{"formula": "monoclinic AlCl3", "sg": "C2/m", "xc": "optB88-vdW", "electron band mass [mₑ]": 1.00}
{"formula": "trigonal CuI", "sg": "P3m1", "case": "two-dimensional crystal, 3-layer stack", "xc": "PBE+D3(BJ)+SOC", "electron band mass [mₑ]": 0.31}